DFT (PBEsol) gives Cu2GaAlS2Se2 in C2 a formation energy of -0.6 eV per atom. hybrid DFT (HSE06) gives NaGaAsH in P63mc a formation energy of -0.4 eV per atom. DFT (r2SCAN) gives ScAuSnS3 in Cmcm a formation energy of -1.1 eV per atom. r²SCAN+SOC gives MgZr2Pt4Zn in R-3m a formation energy of -0.9 eV per atom.